DFT results

At the DFT-r2SCAN level, Fe1 Ir2 Mg1 (No. 225) shows a V/N of 13.9 Å³ per atom.